- C15 Ir$_{2}$Tm(1 0 0) surface: DFT-r2SCAN work function 3.96 eV
- orthorhombic IrZr(1 0 1) surface (Cmcm, No. 63): DFT-r2SCAN work function 3.89 eV